Calculated properties

Q: What does r2SCAN give for hexagonal GeTi₂ (P6̄2m, hexagonal)?
A: The enthalpy of formation is -0.68 eV atom⁻¹.

Q: What does PBEsol+D4 give for CsHF (C2/m)?
A: The enthalpy of formation is -1.79 eV atom⁻¹.

Task: estimate the PET-MAD-S 1.6 (machine-learned potential) result for BaAgGaGe2 (I-4m2).
Answer: enthalpy of formation -0.41 eV atom⁻¹

Q: What does r2SCAN give for trigonal sodium hexafluorostannate (P3̄1m, trigonal)?
A: The enthalpy of formation is -2.93 eV atom⁻¹.

Task: estimate the SOGGA result for trigonal S₅Se₅Sn₂Ti₃ (P3m1, trigonal) (remark: doubtful: it includes the strain energy of another functional's geometry).
Answer: enthalpy of formation -0.85 eV atom⁻¹

Task: estimate the r2SCAN result for tetragonal BSbSi₂ (I4̄2d, tetragonal).
Answer: enthalpy of formation 0.13 eV atom⁻¹

Q: What does OFR2 give for Sr2NiAl (R3m)?
A: The enthalpy of formation is -0.19 eV atom⁻¹.

Task: estimate the r2SCAN result for HfZrB2 (Amm2).
Answer: enthalpy of formation -0.75 eV atom⁻¹

Q: What does LDA give for YVO4 (I41/amd)?
A: The enthalpy of formation is -3.38 eV atom⁻¹.

Q: What does WC give for Mg2Bi3As (C2) (remark: doubtful: it includes the strain energy of another functional's geometry)?
A: The enthalpy of formation is -0.12 eV atom⁻¹.

Task: estimate the r2SCAN+rVV10 result for tetragonal HfMgN₂ (I4₁/amd, tetragonal) (remark: doubtful: it includes the strain energy of another functional's geometry).
Answer: enthalpy of formation -1.83 eV atom⁻¹

Q: What does LDA give for YVS4 (P-1)?
A: The enthalpy of formation is -1.40 eV atom⁻¹.

Task: estimate the PET-OMat-S (machine-learned potential) result for trigonal NaRhS₂ (P3̄m1, trigonal).
Answer: enthalpy of formation -0.77 eV atom⁻¹

Q: What does HSE06 give for hexagonal CrIr₅ (P6̄2m, hexagonal)?
A: The enthalpy of formation is 0.10 eV atom⁻¹.

Task: estimate the r2SCAN result for defect zinc blende P₄Si₃.
Answer: enthalpy of formation -0.14 eV atom⁻¹

Q: What does PBEsol give for tetragonal AlMg₂NaS₄ (I4̄2m, tetragonal)?
A: The enthalpy of formation is -1.30 eV atom⁻¹.

Task: estimate the HSE06 result for cubic tungsten trioxide (Im3̄, cubic) (remark: doubtful).
Answer: enthalpy of formation -2.07 eV atom⁻¹
When WO3 (yellow, P21/c) is measured, the formation enthalpy is -840 kJ/mol (298 K).

Task: estimate the r2SCAN result for rhombohedral Cr₃Hf₂Pt (R3̄m, rhombohedral).
Answer: enthalpy of formation -0.20 eV atom⁻¹

Q: What does PBEsol give for tetragonal Co₂NiTi (P4/mmm, tetragonal)?
A: The enthalpy of formation is -0.36 eV atom⁻¹.

Q: What does OFR2 give for rhombohedral Al₂AsIn₂Sb₃ (R3m, rhombohedral) (remark: doubtful: it includes the strain energy of another functional's geometry)?
A: The enthalpy of formation is -0.23 eV atom⁻¹.

Task: estimate the optB88-vdW result for RbK2I3 (P-3m1).
Answer: enthalpy of formation -1.84 eV atom⁻¹

Q: What does LDA give for hexagonal In₃Ir₂Sc₃ (P6̄2m, hexagonal)?
A: The enthalpy of formation is -0.73 eV atom⁻¹.

Task: estimate the PBEsol result for rhombohedral AsRbTe₂ (R3m, rhombohedral).
Answer: enthalpy of formation -0.39 eV atom⁻¹

Q: What does LDA+SOC give for orthorhombic Mg₃SSe₂ (Immm, orthorhombic) (remark: doubtful: it includes the strain energy of another functional's geometry)?
A: The enthalpy of formation is -1.38 eV atom⁻¹.

Q: What does LDA give for orthorhombic Co₃Ge₂In₂ (Immm, orthorhombic) (remark: doubtful: it includes the strain energy of another functional's geometry)?
A: The enthalpy of formation is -0.10 eV atom⁻¹.

Task: estimate the MACE-MPA-0 (machine-learned potential) result for Ag2Cu2Sn (I4mm).
Answer: enthalpy of formation 0.10 eV atom⁻¹

Q: What does r2SCAN+rVV10 give for orthorhombic SiTa (Pnma, orthorhombic) (remark: doubtful: it includes the strain energy of another functional's geometry)?
A: The enthalpy of formation is -0.43 eV atom⁻¹.

Task: estimate the SevenNet-l3i5 (machine-learned potential) result for HfZnAl2 (I4/mmm).
Answer: enthalpy of formation -0.30 eV atom⁻¹

Task: estimate the LAK result for ZrSi2C3 (Imm2) (remark: doubtful: it includes the strain energy of another functional's geometry).
Answer: enthalpy of formation -0.13 eV atom⁻¹

Q: What does PBEsol give for tetragonal PdRhSc₂ (P4/mmm, tetragonal)?
A: The enthalpy of formation is -0.94 eV atom⁻¹.

Q: What does r2SCAN+SOC give for ScPt6Zn (P4/mmm)?
A: The enthalpy of formation is -0.73 eV atom⁻¹.

Task: estimate the r2SCAN result for Ni2Au (I4/mmm).
Answer: enthalpy of formation 0.12 eV atom⁻¹